Relaxed structures from a DFT study of interstitial O in MgZnSe2 (P-4m2)

They can include metastable forms and reference structures, such as a clean host or a free molecule. Learned potentials proposed many of the starting structures, and made any amorphous part.

A periodic cell (Mg12OSe24Zn12, charge -2), relaxed in r2SCAN+rVV10 with forces of up to 0.12 eV/Å left:
49
Lattice="-4.0806 -8.1612 -5.8158 4.0806 -8.1612 5.8158 -8.1612 4.0806 5.8158" pbc="T T T"
Zn -6.237 -6.007 -2.829
Se -2.023 -12.117 -1.635
Se -6.12 -8.162 -1.554
Se -2.12 -4.217 -1.611
Se -2.031 -8.161 -1.365
Se -6.338 -4.047 -1.355
Mg -3.981 -12.25 -0.051
Mg -0.114 -4.176 -0.082
Mg -4.123 -4.082 -0.065
Mg -0.06 -12.196 -0.048
Mg -4.111 -8.13 0.023
Mg 0.024 -8.197 0.076
Mg -11.883 -4.087 0.252
Mg -8.583 -4.05 0.266
O -10.237 -4.071 1.315
Se -0.217 -14.14 1.531
Se -4.042 -10.198 1.486
Se -7.974 -6.219 1.535
Se -4.019 -6.088 1.548
Se -0.138 -2.227 1.494
Se -4.084 -2.061 1.519
Se 0.018 -10.223 1.594
Se 0.094 -6.144 1.553
Se -8.03 -1.889 1.563
Zn -10.206 -5.68 2.535
Zn -10.256 -2.47 2.551
Zn -6.111 -10.2 2.811
Zn -1.956 -6.124 2.894
Zn -2.067 -2.086 2.916
Zn -2.046 -10.27 2.962
Zn -6.028 -6.15 2.963
Zn -6.072 -2.001 2.956
Zn 2.038 -10.231 3.056
Zn 2.098 -6.113 3.053
Se -6.132 -12.246 4.07
Se -6.09 -8.214 4.315
Se -1.96 -8.164 4.285
Se -6.113 -4.078 4.318
Se -2.036 -4.11 4.342
Se -6.133 0.055 4.317
Se 2.237 -8.174 4.398
Mg 0.122 -8.186 5.792
Mg -4.019 -8.144 5.785
Mg -4.081 -4.082 5.849
Mg -4.068 0.003 5.794
Se -4.166 -6.134 7.314
Se -0.029 -6.14 7.291
Se -4.108 -2.022 7.312
Zn -2.093 -6.133 8.617

A periodic cell (Mg12OSe24Zn12), relaxed in r2SCAN+rVV10 with forces of up to 0.15 eV/Å left:
49
Lattice="-4.0806 -8.1612 -5.8158 4.0806 -8.1612 5.8158 -8.1612 4.0806 5.8158" pbc="T T T"
Mg -3.963 -8.139 -5.618
Zn -2.032 -10.197 -2.856
Zn -2.053 -6.06 -2.853
Zn -6.176 -6.035 -2.821
Se -2.008 -12.238 -1.478
Se -6.14 -8.123 -1.5
Se -2.02 -8.128 -1.503
Se -6.223 -4.045 -1.375
Se -2.06 -4.044 -1.445
O -10.275 -4.089 -0.309
Mg -4.072 -12.227 -0.011
Mg -0.006 -8.159 0.049
Mg -8.193 -8.073 -0.022
Mg -4.073 -8.1 -0.018
Mg 0.013 -12.225 0.066
Mg -4.122 -4.056 0.053
Mg -0.013 -4.056 0.062
Mg -8.362 -4.054 0.17
Se -4.048 -10.156 1.472
Se -0.044 -14.211 1.637
Se -0.005 -10.187 1.594
Se -8.147 -6.134 1.599
Se -4.073 -6.106 1.567
Se 0.024 -6.116 1.568
Se -0.022 -2.064 1.632
Se -8.17 -1.97 1.598
Se -4.09 -2.004 1.559
Zn -6.172 -10.006 2.732
Zn -2.025 -6.112 2.931
Zn -6.126 -2 2.945
Zn -2.066 -10.231 2.969
Zn 2.052 -10.199 2.955
Zn -6.106 -6.094 2.954
Zn 2.062 -6.108 2.957
Zn -2.072 -2.027 2.966
Se -5.716 -12.21 3.728
Se -6.129 -8.16 4.312
Se -1.978 -8.159 4.307
Se 2.238 -8.154 4.328
Se -2.055 -4.078 4.328
Se -6.14 -4.049 4.317
Se -6.165 0.066 4.302
Mg -4.049 -8.204 5.776
Mg 0.122 -8.185 5.769
Mg -4.1 -4.065 5.823
Se -4.16 -6.156 7.262
Se 0.039 -6.141 7.279
Se -4.151 -1.973 7.267
Zn -2.088 -6.248 8.529

A periodic cell (Mg12OSe24Zn12, charge +2), relaxed in r2SCAN+rVV10:
49
Lattice="-4.0806 -8.1612 -5.8158 4.0806 -8.1612 5.8158 -8.1612 4.0806 5.8158" pbc="T T T"
Zn -1.963 -5.994 -2.77
Zn -6.071 -5.877 -2.609
Se -1.803 -12.165 -1.588
Se -1.998 -8.068 -1.469
Se -6.155 -8.042 -1.492
Se -2.029 -3.956 -1.408
Se -6.231 -3.841 -1.318
Mg -3.875 -11.993 -0.167
Mg -4.081 -7.951 -0.063
Mg -8.533 -3.932 -0.106
Mg -8.165 -8.15 0.001
Mg -0.01 -8.102 0.08
Mg -4.086 -3.895 0.059
Mg 0.121 -16.05 0.195
Mg 0.002 -12.28 0.186
Mg -0.055 -4.036 0.182
Se -3.927 -10.002 1.393
Se -8.262 -6.03 1.395
Se 0.079 -1.899 1.54
Se -0.023 -10.147 1.583
Se 0.027 -6.096 1.64
Se -4.051 -5.986 1.55
Se -4.063 -1.887 1.621
Se -8.103 -2.135 1.703
Se -0.027 -14.142 1.841
Zn -6.039 -10.53 2.34
Zn -6.204 -5.528 2.444
Zn -1.971 -1.888 2.902
Zn -2.028 -10.1 2.966
Zn 1.913 -10.099 3.048
Zn -10.165 -5.983 2.958
Zn -2.014 -5.999 2.981
Zn -6.069 -2.119 3.002
Se -5.434 -12.886 3.15
Se -2.076 -8.044 4.348
Se -1.938 -3.945 4.297
Se 2.136 -8.055 4.446
Se -6.121 -4.151 4.36
Se -6.217 -0.141 4.417
Se -6.199 -9.63 4.657
O -6.281 -11.35 5.335
Mg -3.998 -4.172 5.745
Mg -4.08 -8.467 5.835
Mg -0.038 -8.057 5.875
Se -4.453 -6.289 7.128
Se -4.142 -2.12 7.226
Se 0.156 -5.774 7.41
Zn -2.77 -6.646 8.709
Zn -6.071 -2.024 8.782

A periodic cell (Mg12OSe24Zn12, charge -1, atomic moments summing to 0.7 μB), relaxed in r2SCAN+rVV10:
49
Lattice="-4.0806 -8.1612 -5.8158 4.0806 -8.1612 5.8158 -8.1612 4.0806 5.8158" pbc="T T T"
Zn -6.231 -6.01 -2.826
Se -2.024 -12.101 -1.652
Se -2.101 -4.224 -1.624
Se -6.125 -8.153 -1.549
Se -6.34 -4.056 -1.358
Se -2.039 -8.157 -1.346
Mg -4.001 -12.217 -0.055
Mg -0.039 -12.161 -0.053
Mg -0.074 -4.183 -0.091
Mg -4.132 -4.103 -0.075
Mg -4.126 -8.131 0.044
Mg 0.027 -8.185 0.092
Mg -11.886 -4.07 0.239
Mg -8.585 -4.086 0.265
O -10.249 -4.082 1.39
Se -0.201 -14.135 1.519
Se -4.041 -10.196 1.5
Se -8.001 -6.233 1.541
Se -0.146 -2.193 1.481
Se -4.079 -2.064 1.496
Se -8.04 -1.929 1.547
Se 0.014 -10.214 1.603
Se -4.034 -6.085 1.552
Se 0.077 -6.126 1.559
Zn -10.206 -5.728 2.596
Zn -10.258 -2.428 2.596
Zn -6.108 -10.2 2.816
Zn -1.976 -6.124 2.903
Zn -2.084 -2.07 2.938
Zn -2.05 -10.267 2.976
Zn 2.055 -10.224 3.012
Zn -6.038 -6.144 2.97
Zn 2.1 -6.12 3.007
Zn -6.066 -2.028 2.956
Se -6.128 -12.251 4.082
Se -6.096 -8.211 4.305
Se -1.959 -8.163 4.29
Se -6.121 -4.082 4.323
Se -2.038 -4.099 4.331
Se -6.126 0.044 4.284
Se 2.249 -8.171 4.39
Mg -4.027 -8.155 5.77
Mg 0.129 -8.174 5.783
Mg -4.081 -4.093 5.843
Mg -4.082 -0.017 5.786
Se -4.144 -6.15 7.306
Se -0.003 -6.12 7.274
Se -4.098 -2.035 7.311
Zn -2.07 -6.129 8.606

A periodic cell (Mg12OSe24Zn12, charge +1, atomic moments summing to 0.7 μB), relaxed in r2SCAN+rVV10 with forces of up to 0.25 eV/Å left:
49
Lattice="-4.0806 -8.1612 -5.8158 4.0806 -8.1612 5.8158 -8.1612 4.0806 5.8158" pbc="T T T"
Mg -3.928 -8.114 -5.594
Zn -6.186 -6.085 -2.854
Zn -2.038 -10.206 -2.829
Zn -2.063 -6.048 -2.8
Se -1.993 -12.242 -1.466
Se -6.158 -8.143 -1.527
Se -2.008 -8.132 -1.493
Se -6.411 -4.051 -1.458
Se -2.142 -4.029 -1.411
O -10.226 -4.064 -0.402
Mg -4.087 -8.093 -0.053
Mg -8.176 -8.089 -0.01
Mg -4.26 -4.065 0.035
Mg 0.015 -12.21 0.084
Mg -0.001 -8.154 0.068
Mg -0.067 -4.049 0.07
Mg -8.367 -4.046 0.31
Se -4.038 -10.156 1.441
Se -4.092 -6.11 1.542
Se -4.121 -2.016 1.534
Se 0.019 -10.181 1.618
Se -8.144 -6.162 1.632
Se 0.045 -6.106 1.57
Se -0.001 -2.048 1.621
Se -8.177 -1.931 1.649
Se -0.029 -14.197 1.653
Zn -6.113 -9.888 2.719
Zn -2.068 -10.195 2.942
Zn -2.026 -6.104 2.895
Zn -2.081 -2.031 2.915
Zn 2.069 -10.193 2.992
Zn -6.088 -6.089 2.968
Zn 2.076 -6.103 2.965
Zn -6.112 -2.033 2.971
Se -5.842 -12.212 3.644
Se -1.976 -8.146 4.286
Se 2.286 -8.143 4.335
Se -6.129 -4.064 4.344
Se -2.055 -4.073 4.287
Se -6.174 0.019 4.348
Se -6.099 -8.13 4.36
Mg 0.137 -8.22 5.726
Mg -4.005 -8.177 5.807
Mg -4.067 -4.063 5.813
Mg -0.003 -4.073 5.768
Se 0.053 -6.167 7.229
Se -4.106 -6.123 7.32
Se -4.105 -1.989 7.296
Zn -1.996 -6.402 8.509

A periodic cell (Mg24OSe48Zn24, charge -2), relaxed in r2SCAN+rVV10 with forces of up to 0.11 eV/Å left:
97
Lattice="0 8.1612 11.6317 8.1612 -12.2419 0 8.1612 12.2419 0" pbc="T T T"
Mg 8.127 -4.039 0
Mg 12.215 -4.038 0
Mg 0.378 0.006 0.237
Mg 3.653 0.02 0.245
O 2.012 0.015 1.309
Se 7.97 -10.045 1.51
Se 8.142 -6.06 1.528
Se 4.238 -2.161 1.518
Se 8.181 -2.007 1.522
Se 12.201 -2.006 1.524
Se 8.166 2.048 1.52
Se 12.182 2.055 1.515
Se 4.219 2.201 1.518
Se 8.142 6.096 1.518
Se 12.21 6.105 1.519
Se 4.048 6.184 1.525
Se 7.985 10.059 1.506
Zn 2.009 1.607 2.539
Zn 10.188 10.654 2.525
Zn 6.091 -6.088 2.897
Zn 6.171 -2.051 2.939
Zn 10.192 -2.032 2.914
Zn 6.154 2.1 2.931
Zn 10.176 2.077 2.913
Zn 14.196 2.11 2.927
Zn 6.098 6.146 2.896
Zn 10.176 6.207 2.941
Zn 6.059 10.185 2.93
Zn 10.175 -6.167 2.954
Se 2.004 3.993 4.183
Se 10.191 8.272 4.197
Se 6.12 -4.085 4.33
Se 10.188 -4.072 4.301
Se 6.108 0.028 4.286
Se 10.19 0.025 4.29
Se 14.272 0.025 4.275
Se 6.126 4.131 4.323
Se 10.171 4.12 4.302
Se 14.214 4.131 4.317
Se 6.096 8.153 4.326
Se 10.19 12.235 4.449
Mg 8.179 -8.171 5.731
Mg 3.992 4.073 5.728
Mg 8.16 -4.084 5.842
Mg 8.14 0.041 5.801
Mg 12.245 0.035 5.792
Mg 12.193 4.149 5.848
Mg 8.145 4.155 5.85
Mg 4.058 8.154 5.839
Mg 8.215 8.184 5.762
Mg 12.162 8.184 5.763
Mg 4.094 -0.016 5.86
Mg 8.12 12.222 5.855
Se 8.108 -6.161 7.297
Se 8.121 -1.998 7.302
Se 4.062 2.066 7.328
Se 8.15 2.079 7.33
Se 12.199 2.072 7.326
Se 4.083 6.081 7.298
Se 4.103 10.241 7.298
Se 8.13 14.304 7.325
Se 8.133 6.187 7.374
Se 12.221 6.182 7.371
Se 8.122 10.173 7.377
Se 12.261 10.174 7.376
Zn 10.193 -2.007 8.632
Zn 2.016 6.103 8.632
Zn 6.096 2.073 8.698
Zn 10.175 2.062 8.735
Zn 10.175 6.176 8.736
Zn 10.193 10.198 8.712
Zn 6.092 14.298 8.69
Zn 10.178 14.296 8.703
Zn 6.138 -2.099 8.782
Zn 6.07 6.211 8.764
Zn 14.281 6.2 8.76
Zn 6.083 10.141 8.783
Se 2.021 8.171 9.851
Se 6.092 0.029 10.068
Se 10.182 0.01 10.091
Se 2.012 4.093 10.091
Se 6.116 4.102 10.075
Se 10.174 4.113 10.102
Se 14.223 4.089 10.067
Se 6.109 12.265 10.071
Se 10.181 12.251 10.089
Se 5.929 8.173 10.215
Se 10.186 8.191 10.152
Se 14.44 8.168 10.209
Mg 8.117 0.075 11.61
Mg 4.074 4.052 11.603
Mg 8.061 8.18 11.603
Mg 12.31 8.184 11.604
Mg 8.133 12.236 11.618
Mg 12.228 12.247 11.616
Mg 4.081 12.317 11.612
Mg 8.101 16.272 11.589

A periodic cell (Mg24OSe48Zn24), relaxed in r2SCAN+rVV10:
97
Lattice="0 8.1612 11.6317 8.1612 -12.2419 0 8.1612 12.2419 0" pbc="T T T"
Mg 0.098 0.001 0.15
Mg 3.891 -0.006 0.099
Se 8.152 -6.109 1.507
Se 4.083 -2.08 1.55
Se 8.164 -2.032 1.511
Se 12.248 -2.022 1.509
Se 12.239 2.046 1.491
Se 4.085 2.078 1.534
Se 8.171 2.052 1.499
Se 4.078 6.13 1.502
Se 8.166 6.122 1.495
Se 12.23 6.128 1.5
Se 8.144 -10.14 1.559
Se 8.139 10.15 1.572
Zn 6.107 -6.107 2.883
Zn 10.197 -6.11 2.88
Zn 6.127 -2.04 2.893
Zn 10.203 -2.019 2.883
Zn 2.042 2.053 2.907
Zn 6.134 2.05 2.875
Zn 10.204 2.065 2.883
Zn 14.259 2.066 2.889
Zn 6.127 6.127 2.876
Zn 10.196 6.127 2.89
Zn 6.103 10.191 2.922
Zn 10.199 10.177 2.918
Se 6.113 -4.079 4.276
Se 10.203 -4.068 4.261
Se 2.032 -0.006 4.281
Se 6.095 0.014 4.255
Se 10.202 0.025 4.26
Se 14.297 0.019 4.263
Se 2.034 4.099 4.277
Se 6.148 4.086 4.255
Se 10.195 4.097 4.284
Se 14.243 4.099 4.271
Se 6.133 8.146 4.283
Se 10.2 8.142 4.304
Mg 8.139 0.059 5.747
Mg 8.161 -4.073 5.777
Mg 4.074 -0.013 5.805
Mg 12.257 0.05 5.761
Mg 4.103 4.046 5.752
Mg 16.291 4.043 5.758
Mg 8.158 4.116 5.814
Mg 12.225 4.108 5.821
Mg 4.084 8.158 5.772
Mg 8.161 8.155 5.824
Mg 12.246 8.157 5.811
Mg 8.156 12.22 5.816
Se 8.102 -1.988 7.246
Se 8.103 -6.151 7.257
Se 4.078 2.035 7.318
Se 8.156 2.063 7.321
Se 12.234 2.058 7.33
Se 4.13 6.086 7.259
Se 4.122 10.237 7.255
Se 12.251 10.193 7.34
Se 8.154 14.274 7.325
Se 8.156 6.135 7.366
Se 12.248 6.138 7.358
Se 8.146 10.187 7.354
Zn 10.17 -1.852 8.524
Zn 2.016 5.95 8.524
Zn 6.128 -2.036 8.723
Zn 6.116 2.056 8.7
Zn 10.192 2.071 8.702
Zn 10.202 6.141 8.732
Zn 14.291 6.137 8.733
Zn 10.201 10.192 8.71
Zn 6.115 14.284 8.706
Zn 10.198 14.276 8.698
Zn 6.106 6.174 8.754
Zn 6.101 10.154 8.754
Se 2.389 8.17 9.541
Se 6.115 0.014 10.085
Se 10.19 0.015 10.079
Se 2.03 4.087 10.081
Se 6.113 4.094 10.088
Se 10.198 4.094 10.101
Se 14.278 4.086 10.092
Se 10.241 8.173 10.121
Se 14.44 8.174 10.123
Se 6.108 12.238 10.084
Se 10.195 12.241 10.08
Se 6.056 8.164 10.192
O 1.957 8.142 11.327
Mg 8.147 0.013 11.616
Mg 4.077 4.089 11.612
Mg 8.149 4.093 11.618
Mg 12.24 4.095 11.623
Mg 8.166 8.167 11.613
Mg 12.328 8.169 11.596
Mg 4.076 12.245 11.612
Mg 8.152 12.246 11.603
Mg 12.232 12.252 11.607
Mg 8.149 16.331 11.617

A periodic cell (Mg24OSe48Zn24, charge -1, atomic moments summing to 0.8 μB), relaxed in r2SCAN+rVV10 with forces of up to 0.10 eV/Å left:
97
Lattice="0 8.1612 11.6317 8.1612 -12.2419 0 8.1612 12.2419 0" pbc="T T T"
Mg 8.14 -4.042 -0.001
Mg 12.225 -4.045 0.001
Mg 0.371 0.009 0.225
Mg 3.661 0.008 0.241
O 2.007 0.009 1.393
Se 8.003 -10.068 1.514
Se 8.148 -6.069 1.531
Se 4.211 -2.148 1.528
Se 8.179 -2.009 1.528
Se 12.214 -2.008 1.526
Se 8.165 2.049 1.523
Se 12.199 2.052 1.521
Se 4.2 2.165 1.525
Se 8.149 6.106 1.519
Se 12.22 6.114 1.523
Se 4.059 6.171 1.526
Se 8.009 10.085 1.51
Zn 2.014 1.651 2.627
Zn 10.189 10.601 2.613
Zn 10.185 -6.176 2.936
Zn 6.1 -6.092 2.902
Zn 6.174 -2.043 2.949
Zn 10.198 -2.036 2.923
Zn 6.164 2.086 2.945
Zn 10.183 2.084 2.922
Zn 14.205 2.093 2.94
Zn 6.108 6.144 2.896
Zn 10.183 6.213 2.927
Zn 6.059 10.197 2.944
Se 2.015 3.959 4.178
Se 10.194 8.308 4.187
Se 6.119 -4.08 4.323
Se 10.195 -4.092 4.295
Se 6.109 0.024 4.296
Se 10.195 0.026 4.293
Se 14.28 0.023 4.289
Se 6.13 4.125 4.315
Se 10.18 4.139 4.303
Se 14.23 4.121 4.314
Se 6.106 8.158 4.318
Se 10.192 12.234 4.483
Mg 0.016 4.056 5.745
Mg 4.017 4.059 5.739
Mg 8.165 -4.083 5.837
Mg 8.15 0.036 5.811
Mg 12.241 0.033 5.805
Mg 4.065 8.156 5.835
Mg 8.206 8.197 5.771
Mg 12.179 8.2 5.773
Mg 4.111 -0.016 5.888
Mg 12.205 4.148 5.853
Mg 8.151 4.153 5.852
Mg 8.11 12.218 5.889
Se 8.127 -6.159 7.295
Se 8.131 -2.008 7.309
Se 4.071 2.067 7.341
Se 8.159 2.079 7.333
Se 12.213 2.072 7.333
Se 4.087 6.081 7.293
Se 4.106 10.233 7.305
Se 8.139 14.302 7.342
Se 8.141 6.192 7.369
Se 12.226 6.189 7.366
Se 8.122 10.167 7.396
Se 12.262 10.174 7.39
Zn 10.2 -2.009 8.639
Zn 2.028 6.104 8.633
Zn 6.11 2.07 8.707
Zn 10.185 2.061 8.735
Zn 10.184 6.176 8.741
Zn 10.195 10.192 8.728
Zn 6.099 14.3 8.706
Zn 10.188 14.287 8.713
Zn 6.147 -2.099 8.785
Zn 6.077 6.212 8.763
Zn 14.291 6.203 8.757
Zn 6.079 10.134 8.798
Se 2.028 8.169 9.88
Se 6.1 0.023 10.08
Se 10.19 0.005 10.092
Se 2.027 4.097 10.088
Se 6.123 4.106 10.079
Se 10.185 4.111 10.103
Se 14.24 4.101 10.077
Se 10.188 12.247 10.099
Se 6.11 12.259 10.084
Se 5.928 8.165 10.225
Se 10.189 8.185 10.161
Se 14.447 8.168 10.213
Mg 8.134 0.079 11.604
Mg 4.079 4.046 11.596
Mg 8.065 8.178 11.603
Mg 12.314 8.182 11.602
Mg 8.14 12.24 11.622
Mg 12.234 12.248 11.623
Mg 4.076 12.308 11.612
Mg 8.126 16.273 11.584

A periodic cell (Mg24OSe48Zn24, charge +1, atomic moments summing to 0.7 μB), relaxed in r2SCAN+rVV10 with forces of up to 0.14 eV/Å left:
97
Lattice="0 8.1612 11.6317 8.1612 -12.2419 0 8.1612 12.2419 0" pbc="T T T"
Mg 4.1 -4.088 0.005
Mg 4.103 4.092 0.001
Mg 8.159 8.155 -0.001
Mg 0.14 0.009 0.173
Mg 3.895 -0.01 0.238
Se 8.165 -6.109 1.515
Se 8.136 -2.017 1.491
Se 12.253 -2.014 1.49
Se 8.171 2.043 1.491
Se 12.252 2.05 1.496
Se 4.095 6.129 1.513
Se 8.185 6.114 1.511
Se 12.242 6.121 1.526
Se 8.177 -10.141 1.566
Se 4.074 -2.109 1.596
Se 4.083 2.1 1.58
Se 8.172 10.155 1.564
Zn 10.197 -2 2.837
Zn 6.124 -6.117 2.893
Zn 10.211 -6.11 2.879
Zn 6.142 -2.041 2.925
Zn 6.164 2.056 2.894
Zn 10.211 2.059 2.877
Zn 14.271 2.065 2.889
Zn 6.143 6.129 2.878
Zn 10.206 6.115 2.915
Zn 6.108 10.21 2.892
Zn 2.043 2.068 2.956
Zn 10.191 10.155 2.97
Se 10.204 -4.048 4.231
Se 10.2 0.018 4.247
Se 6.123 -4.086 4.288
Se 2.039 -0.009 4.299
Se 6.108 0.014 4.27
Se 14.314 0.019 4.255
Se 2.041 4.118 4.3
Se 6.173 4.093 4.259
Se 10.207 4.081 4.292
Se 14.266 4.096 4.286
Se 10.202 8.125 4.339
Se 6.151 8.165 4.261
Mg 12.26 0.075 5.731
Mg 4.123 4.02 5.737
Mg 4.09 8.169 5.716
Mg 8.185 -4.068 5.751
Mg 4.084 -0.028 5.819
Mg 8.155 0.059 5.755
Mg 8.175 4.114 5.827
Mg 12.24 4.111 5.828
Mg 16.306 4.052 5.782
Mg 8.149 8.159 5.836
Mg 12.259 8.156 5.832
Mg 8.158 12.226 5.828
Se 4.153 6.09 7.216
Se 4.133 10.246 7.223
Se 8.148 -6.116 7.29
Se 8.126 -2.008 7.269
Se 4.09 2.029 7.321
Se 8.171 2.056 7.331
Se 12.246 2.056 7.332
Se 8.168 14.282 7.338
Se 8.158 6.14 7.383
Se 12.269 6.138 7.378
Se 8.143 10.189 7.372
Se 12.262 10.185 7.367
Zn 10.219 -1.705 8.464
Zn 2.09 5.788 8.465
Zn 6.127 2.048 8.699
Zn 10.207 2.096 8.707
Zn 6.107 6.125 8.746
Zn 10.212 6.152 8.747
Zn 6.097 10.204 8.745
Zn 10.204 10.181 8.733
Zn 10.216 14.233 8.698
Zn 6.124 14.29 8.71
Zn 6.133 -2.037 8.757
Zn 14.301 6.141 8.765
Se 2.232 8.169 9.408
Se 6.131 0.017 10.095
Se 10.213 0.041 10.104
Se 2.052 4.044 10.101
Se 6.12 4.08 10.097
Se 10.212 4.103 10.111
Se 14.298 4.086 10.102
Se 5.882 8.164 10.142
Se 14.473 8.175 10.149
Se 10.21 12.225 10.1
Se 6.119 12.25 10.095
Se 10.19 8.171 10.152
O 2.017 8.16 11.182
Mg 8.156 0.016 11.628
Mg 8.162 4.088 11.624
Mg 12.254 4.089 11.627
Mg 8.059 8.175 11.587
Mg 12.316 8.181 11.592
Mg 8.164 12.249 11.615
Mg 12.249 12.256 11.62

A periodic cell (Mg12OSe24Zn12), relaxed in r2SCAN+rVV10 with forces of up to 0.28 eV/Å left:
49
Lattice="-4.0806 -8.1612 -5.8158 4.0806 -8.1612 5.8158 -8.1612 4.0806 5.8158" pbc="T T T"
Zn -6.146 -6.087 -2.955
Zn -2.1 -10.109 -2.897
Se -6.1 -4.034 -1.574
Se -1.86 -4.017 -1.572
Se -2.119 -12.137 -1.474
Se -6.288 -8.086 -1.531
Se -2.088 -8.059 -1.516
Mg -3.971 -4.114 -0.176
Mg -8.193 -4.093 -0.131
Mg -0.003 -16.227 0.013
Mg -0.056 -12.113 0.011
Mg -4.197 -8.109 -0.045
Mg -0.105 -7.988 0.114
Se -8.302 -1.992 1.27
Se -3.928 -2.031 1.273
Se -0.008 -14.178 1.523
Se -4.119 -10.123 1.522
Se -8.248 -6.059 1.478
Se -4.105 -6.048 1.475
Se -0.035 -1.96 1.514
Se -0.027 -10.096 1.563
Se -0.054 -5.886 1.55
Zn -6.114 -1.999 2.13
Zn -6.185 -6.107 2.742
Zn -6.153 -10.059 2.91
Zn -2.079 -10.125 2.903
Zn -2.071 -5.987 2.914
Zn 2.011 -5.989 2.899
Zn -10.194 -1.966 2.895
Zn -2.043 -1.966 2.928
Se -6.177 -12.122 4.252
Se -2.064 -8.061 4.256
Se -6.176 -7.999 4.287
Se 2.061 -8.046 4.259
Se -2.123 -3.981 4.337
Se -6.149 -1.67 4.425
Se -6.143 -4.216 4.501
O -6.155 0.699 4.709
Mg -4.464 0.128 5.593
Mg -7.825 0.182 5.622
Mg 0.007 -8.037 5.733
Mg -4.106 -7.98 5.754
Mg -0.085 -4.058 5.884
Mg -4.055 -3.975 6.01
Se -0.114 -6.128 7.433
Se -4.097 -1.826 7.375
Se -4.006 -6.097 7.458
Zn -6.119 -6.035 8.722
Zn -2.053 -6.193 9.026

A periodic cell (Mg12OSe24Zn12, charge +1, net moment 1 μB), relaxed in HSE06 with forces of up to 0.11 eV/Å left:
49
Lattice="-4.0806 -8.1612 -5.8158 4.0806 -8.1612 5.8158 -8.1612 4.0806 5.8158" pbc="T T T"
Mg -3.92 -8.119 -5.581
Zn -6.186 -6.088 -2.853
Zn -2.041 -10.211 -2.819
Zn -2.059 -6.037 -2.793
Se -1.993 -12.248 -1.458
Se -6.153 -8.142 -1.517
Se -2.007 -8.13 -1.495
Se -6.438 -4.05 -1.452
Se -2.142 -4.025 -1.399
O -10.219 -4.06 -0.442
Mg -4.078 -8.088 -0.055
Mg -8.168 -8.103 0.002
Mg -4.271 -4.058 0.026
Mg 0.017 -12.212 0.086
Mg -0.004 -8.155 0.068
Mg -0.069 -4.059 0.076
Mg -8.37 -4.047 0.326
Se -4.029 -10.15 1.433
Se -4.098 -6.104 1.533
Se -4.12 -2.012 1.53
Se 0.017 -10.183 1.614
Se -8.152 -6.166 1.632
Se 0.044 -6.112 1.575
Se 0.002 -2.053 1.619
Se -8.179 -1.928 1.644
Se -0.023 -14.199 1.655
Zn -6.09 -9.824 2.682
Zn -2.064 -10.188 2.943
Zn -2.033 -6.108 2.895
Zn -2.082 -2.03 2.917
Zn 2.066 -10.196 2.989
Zn -6.088 -6.078 2.967
Zn 2.076 -6.108 2.968
Zn -6.113 -2.033 2.969
Se -5.894 -12.217 3.633
Se -1.975 -8.145 4.297
Se 2.294 -8.148 4.348
Se -2.054 -4.074 4.285
Se -6.095 -8.124 4.364
Se -6.131 -4.058 4.351
Se -6.166 0.011 4.364
Mg 0.14 -8.213 5.729
Mg -4.004 -8.169 5.809
Mg -4.066 -4.066 5.803
Mg -0.006 -4.069 5.76
Se 0.052 -6.16 7.228
Se -4.097 -6.118 7.324
Se -4.09 -2.005 7.306
Zn -1.994 -6.467 8.484

A periodic cell (Mg12OSe24Zn12), relaxed in HSE06 with forces of up to 0.20 eV/Å left:
49
Lattice="-4.0806 -8.1612 -5.8158 4.0806 -8.1612 5.8158 -8.1612 4.0806 5.8158" pbc="T T T"
Mg -3.969 -8.136 -5.613
Zn -2.034 -10.198 -2.855
Zn -2.05 -6.059 -2.852
Zn -6.176 -6.036 -2.822
Se -2.007 -12.24 -1.477
Se -6.138 -8.122 -1.497
Se -2.019 -8.129 -1.503
Se -6.214 -4.046 -1.375
Se -2.061 -4.041 -1.441
O -10.286 -4.085 -0.314
Mg -4.07 -12.227 -0.011
Mg -0.006 -8.156 0.049
Mg -8.189 -8.077 -0.018
Mg -4.07 -8.1 -0.02
Mg 0.013 -12.224 0.065
Mg -4.12 -4.056 0.057
Mg -0.015 -4.057 0.064
Mg -8.369 -4.054 0.159
Se -4.045 -10.153 1.467
Se -0.041 -14.207 1.637
Se -0.004 -10.186 1.588
Se -8.152 -6.129 1.594
Se -4.073 -6.107 1.565
Se 0.023 -6.115 1.568
Se -0.022 -2.064 1.629
Se -8.169 -1.974 1.592
Se -4.087 -2.003 1.558
Zn -6.166 -10 2.732
Zn -2.026 -6.114 2.934
Zn -6.126 -2.001 2.943
Zn -2.064 -10.232 2.968
Zn 2.052 -10.198 2.953
Zn -6.109 -6.095 2.95
Zn 2.063 -6.11 2.956
Zn -2.07 -2.025 2.967
Se -5.742 -12.212 3.735
Se -6.128 -8.16 4.315
Se -1.979 -8.162 4.311
Se 2.236 -8.155 4.331
Se -6.142 -4.05 4.317
Se -2.052 -4.078 4.329
Se -6.164 0.062 4.309
Mg -4.05 -8.199 5.779
Mg 0.121 -8.186 5.77
Mg -4.1 -4.064 5.818
Se -4.153 -6.147 7.266
Se 0.04 -6.143 7.273
Se -4.144 -1.98 7.27
Zn -2.082 -6.259 8.531
